First-principles data

crystal	system	theory	remark	result
acac loss from adsorbed Ru(acac)2(CO)2, giving Ru(acac)(CO)2* and acac*, over Ru(0001) at a precoverage of 23.9 B atoms per nm²	1.59 nm² cell, acac: acetylacetonate	rev-vdW-DF2	this method missed its lab check on clean surfaces' barriers; the surface itself rearranges; the search may have missed a lower arrangement of the layer; only an estimate, as no saddle converged	activation barrier from the adsorbed reactant 1.83 eV; energy of the transition state relative to the gas-phase reactant -0.14 eV
dissociation of adsorbed RhCl2 into adsorbed RhCl and Cl on P-precovered Rh(211) (3.7 P atoms per nm²)	1.07 nm² surface supercell	RPBE//rev-vdW-DF2	-	activation barrier from the adsorbed reactant 0.04 eV; reverse activation barrier from the separately adsorbed products 0.63 eV; energy of the transition state less that on the clean surface, both relative to the gas 0.81 eV
the reaction CH3CH2I* → C2H5* + I* on Mo(110) precovered with 5.3 I per nm²	1.12 nm² cell	optB88-vdW//rev-vdW-DF2	the same calculation in rev-vdW-DF2 missed its lab check on clean surfaces' barriers	activation barrier from the adsorbed reactant 0.62 eV; energy of the transition state less that on the clean surface, both relative to the gas 0.99 eV
CH2C(O)CCHC* → CHC(O)CCHC* + H* on Ir(100)	-	r2SCAN+rVV10//rev-vdW-DF2	the same calculation in rev-vdW-DF2 missed its lab check	activation barrier from the adsorbed reactant 0.38 eV